The band of the O-H stretch of hydrogen-bonded OH bonded to Si (2 modes per cell) at the reacting site before the step Hf-O-H* + AlMe3 → Hf-O-AlMe2* + CH4 (earlier: HfCl4 binds at O-H and loses Cl as HCl, then H2O replaces the grafted group's Cl with OH, releasing HCl (three times)) on α-cristobalite SiO2(101) surface with 4.9 single silanol groups per nm² (lateral cell size 1.6 nm²) was studied in DFT (PBEsol) (remark: not checked against measurements; rough, from few k-points), where its infrared intensity (per cell, summed over both in-plane directions) equals 3500 km/mol.